Compound, Space group, Case, Method, Remark, Result
an adlayer of AlCl on Ir(111), -, 1.03 nm² cell, rev-vdW-DF2, -, work function (1.0 per nm²) 5.93 eV; mean Bader charge per adsorbate (1.0 per nm²) 1.27 e; work function (7.8 per nm²) 5.10 eV; mean Bader charge per adsorbate (7.8 per nm²) 1.27 e; work function (8.7 per nm²) 5.27 eV; mean Bader charge per adsorbate (8.7 per nm²) 1.26 e
clean TiN(100), -, "inhibitor layer of (dimethylamino)trimethylsilane (bound by SiMe3(NMe2) → SiC5H14N* + ½ H2), lateral cell area 1.78 nm², 0.6 molecules per square nanometre", r²SCAN+rVV10, its electronic state is in doubt; this layer may not form, work function 2.75 eV
AlCl adsorbed on Mo(110), -, cell cross-section 1.12 nm^2, rev-vdW-DF2, lies above a mixture of thinner and denser layers in rev-vdW-DF2, work function (3.6 per nm²) 5.29 eV; mean Bader charge per adsorbate (3.6 per nm²) 0.31 e
"C₆H₆/t-MoSi₂(112), Si-terminated surface", -, cell cross-section 1.65 nm^2, rev-vdW-DF2, at best metastable in rev-vdW-DF2, work function (2.4 per nm²) 4.31 eV; mean Bader charge per adsorbate (2.4 per nm²) -1.02 e
adsorbed layer of Ni atoms on Al/Ni-terminated NiAl(110), -, cell cross-section 0.94 nm^2, rev-vdW-DF2, lies above a mixture of thinner and denser layers in rev-vdW-DF2, work function (4.3 per nm²) 4.71 eV; mean Bader charge per adsorbate (4.3 per nm²) -0.60 e; work function (8.5 per nm²) 4.86 eV; mean Bader charge per adsorbate (8.5 per nm²) -0.43 e; work function (12.8 per nm²) 4.93 eV; mean Bader charge per adsorbate (12.8 per nm²) -0.39 e
Ir on Pd(100) in pseudomorphic registry, -, 2-layer film, r²SCAN+rVV10, the program warned about an electronic state; the slab's magnetism may be an artefact, work function 5.86 eV; shortest distance from the first layer to substrate Pd 2.75 Å; Bader charge per atom of the first layer 0.06 e; magnitude of the top layer's Hirshfeld spin moment per atom 0.14 μB; top layer's d-band centre relative to the Fermi level -2.22 eV
W, Im-3m, "free-standing 0.45 nm thick (110) film, 2 atomic layers", PBEsol on rescaled r²SCAN geometries, this method missed its lab check on elements' work functions, work function 4.65 eV
adlayer of Cp on Si-terminated IrSi(011) (axes b < a < c), -, cell cross-section 1.57 nm^2, rev-vdW-DF2, -, work function (5.1 per nm²) 4.27 eV; mean Bader charge per adsorbate (5.1 per nm²) -0.72 e
cubic copper (Cu), Fm3̄m, "freestanding 1.24 nm thick membrane with (111) surface orientation, made, 6 atomic planes, ordered array of 9 H adatoms per nm² on the upper surface", RPBE on rescaled r²SCAN geometries, this method missed its lab check on elements' work functions, work function (mean of the top and bottom faces) 4.62 eV
orthorhombic titanium disilicide (TiSi₂), Fddd, "freestanding 0.5 nm thick membrane with (111) surface orientation, made, a < b < c, 8 atomic layers thick, both surfaces Si-terminated, cut 0.28 Å above the next Si plane", RPBE on rescaled r²SCAN geometries, this method missed its lab check on elements' work functions; partly reconstructed from the ideal cut, work function 4.62 eV
hexagonal tantalum nitride (TaN), P6̄m2, "isolated [0001] wire in vacuum, 0.44 nm in diameter,, 4 atoms per unit cell, composition Ta₂N₂", RPBE on rescaled r²SCAN geometries, this method missed its lab check on elements' work functions, work function 4.54 eV
adlayer of NO on Al-terminated γ-TiAl(110), -, cell cross-section 1.37 nm^2, rev-vdW-DF2, at best metastable in rev-vdW-DF2; a structure isn't fully relaxed, work function (11.0 per nm²) 5.71 eV
CoSi2, Fm-3m, "free-standing 0.71 nm thick (100) film, 5 atomic layers, both faces Si-terminated, with 7.1 O atoms/nm² adsorbed in an ordered layer on the top face", DFT (r2SCAN), this method missed its lab check on elements' work functions, work function (mean of the top and bottom faces) 5.09 eV
Si-terminated Mo₅Si₃(110) with an adlayer of C atoms, -, cell cross-section 1.01 nm^2, rev-vdW-DF2, the surface itself rearranges, work function (8.0 per nm²) 5.01 eV; mean Bader charge per adsorbate (8.0 per nm²) -1.93 e; work function (9.9 per nm²) 4.88 eV; mean Bader charge per adsorbate (9.9 per nm²) -1.92 e; work function (11.9 per nm²) 5.41 eV; mean Bader charge per adsorbate (11.9 per nm²) -1.77 e
cubic platinum (Pt), Fm3̄m, "freestanding 0.9 nm thick membrane with (111) surface orientation, made, thickness of 4 atomic planes", r²SCAN on rescaled PBEsol geometries, this method missed its lab check on elements' work functions, work function 5.76 eV
adlayer of CoCp on Co/Si-terminated CoSi(100), -, cell cross-section 1.56 nm^2, rev-vdW-DF2, -, work function (0.6 per nm²) 4.42 eV; mean Bader charge per adsorbate (0.6 per nm²) -0.19 e; work function (1.9 per nm²) 4.08 eV; mean Bader charge per adsorbate (1.9 per nm²) -0.26 e; work function (2.6 per nm²) 4.00 eV; mean Bader charge per adsorbate (2.6 per nm²) -0.28 e
hexagonal ruthenium (Ru), P6₃/mmc, "freestanding 0.23 nm thick membrane with (101̄0) surface orientation, made, 2-atomic-layer slab, Ru-terminated on both sides with an unrelaxed first interlayer spacing of 0.78 Å", DFT (r2SCAN), "this method missed its lab check on elements' work functions; the relaxation wasn't fully converged; magnetic here, unlike the bulk, perhaps spuriously", work function 4.98 eV
W on Ag(100) in pseudomorphic registry, -, 3-layer film, r²SCAN+rVV10, -, work function 4.71 eV; shortest distance from the first layer to substrate Ag 2.89 Å; Bader charge per atom of the first layer 0.17 e; magnitude of the top layer's Hirshfeld spin moment per atom 0.00 μB; top layer's d-band centre relative to the Fermi level 0.01 eV
Al-terminated Al₃Ta(110) with an adlayer of O atoms, -, cell cross-section 1.4 nm^2, rev-vdW-DF2, the surface itself rearranges; lies above a mixture of thinner and denser layers in rev-vdW-DF2, work function (12.9 per nm²) 5.31 eV
clean TiC(100), -, "full inhibitor layer of butanethiol (bound by BuSH → C4H9S* + H*), lateral cell area 1.21 nm², 2.5 molecules per square nanometre", r²SCAN+rVV10, -, work function 2.66 eV
Ni on Au(110) in pseudomorphic registry, -, coverage of 1 monolayer, r²SCAN+rVV10, includes a change of the substrate itself; a form with a torn or sheared substrate is lower, work function 4.22 eV; shortest distance from the first layer to substrate Au 2.51 Å; Bader charge per atom of the first layer 0.40 e; magnitude of the top layer's Hirshfeld spin moment per atom 1.09 μB; top layer's d-band centre relative to the Fermi level -1.80 eV
Pd on Ta(100) in pseudomorphic registry, -, 3-layer film, r²SCAN+rVV10, -, work function 4.45 eV; shortest distance from the first layer to substrate Ta 2.68 Å; Bader charge per atom of the first layer -0.68 e; magnitude of the top layer's Hirshfeld spin moment per atom 0.00 μB; top layer's d-band centre relative to the Fermi level -1.53 eV
atomic N adlayer on Al/Ir-terminated IrAl(110), -, cell cross-section 1.02 nm^2, rev-vdW-DF2, the surface itself rearranges; lies above a mixture of thinner and denser layers in rev-vdW-DF2, work function (7.8 per nm²) 4.91 eV; mean Bader charge per adsorbate (7.8 per nm²) -1.67 e; work function (9.8 per nm²) 4.64 eV; mean Bader charge per adsorbate (9.8 per nm²) -1.68 e
hexagonal molybdenum phosphide (MoP), P6̄m2, "freestanding 0.48 nm thick membrane with (0001) surface orientation, made, 3 atomic planes, top and bottom surfaces terminated by molybdenum", DFT (r2SCAN), this method missed its lab check on elements' work functions, work function 4.40 eV
an adlayer of MeCp on Rh(211), -, 1.78 nm² cell, rev-vdW-DF2, "a forced packing, past saturation", work function (3.9 per nm²) 3.74 eV; mean Bader charge per adsorbate (3.9 per nm²) -0.26 e; work function (4.5 per nm²) 3.73 eV; mean Bader charge per adsorbate (4.5 per nm²) -0.24 e
overlayer of bromine adatoms on the ZrSi₂(021) slab terminated by Si (bulk axes c < a < b), -, cell cross-section 0.92 nm^2, rev-vdW-DF2, -, work function (1.1 per nm²) 4.83 eV; mean Bader charge per adsorbate (1.1 per nm²) -0.60 e; work function (2.2 per nm²) 4.69 eV; mean Bader charge per adsorbate (2.2 per nm²) -0.60 e; work function (3.3 per nm²) 4.55 eV; mean Bader charge per adsorbate (3.3 per nm²) -0.60 e
pseudomorphic Ag on Rh(100), -, 1 monolayer, r²SCAN+rVV10, -, work function 4.50 eV; shortest distance from the first layer to substrate Rh 2.85 Å; Bader charge per atom of the first layer 0.02 e; magnitude of the top layer's Hirshfeld spin moment per atom 0.00 μB; top layer's d-band centre relative to the Fermi level -4.21 eV
cubic nickel disilicide (NiSi₂), Fm3̄m, "freestanding 0.31 nm thick membrane with (111) surface orientation, made, 3 atomic layers, Si termination top and bottom, bulk-truncated d12(Si–Ni) = 0.78 Å", PBEsol on rescaled r²SCAN geometries, this method missed its lab check on elements' work functions, work function 4.43 eV
Au on Pt(100) in pseudomorphic registry, -, 2-layer film, r²SCAN+rVV10, -, work function 5.26 eV; shortest distance from the first layer to substrate Pt 2.88 Å; Bader charge per atom of the first layer 0.05 e; magnitude of the top layer's Hirshfeld spin moment per atom 0.00 μB; top layer's d-band centre relative to the Fermi level -3.57 eV
Ag on Au(110) in pseudomorphic registry, -, coverage of 1 monolayer, r²SCAN+rVV10, -, work function 4.25 eV; shortest distance from the first layer to substrate Au 2.81 Å; Bader charge per atom of the first layer 0.18 e; magnitude of the top layer's Hirshfeld spin moment per atom 0.00 μB; top layer's d-band centre relative to the Fermi level -4.15 eV
an adlayer of CH on Mo/N-terminated β-Mo2N(001), -, 1.08 nm² cell, rev-vdW-DF2, the surface itself rearranges, work function (13.0 per nm²) 3.77 eV; mean Bader charge per adsorbate (13.0 per nm²) -0.44 e
Al on Zr(0001) in pseudomorphic registry, -, 2-layer film, r²SCAN+rVV10, the slab's magnetism may be an artefact, work function 4.59 eV; shortest distance from the first layer to substrate Zr 2.99 Å; magnitude of the top layer's Hirshfeld spin moment per atom 0.00 μB